Calculated properties

With r²SCAN+rVV10, we obtain for Y2Ag2S2TeSe [P1, No. 1] (remark: doubtful: it includes the strain energy of another functional's geometry) an energy of mixing ΔE_mix (reference states: YAgSSe and YAgSTe, both in space group P21) of 5.046 meV atom⁻¹.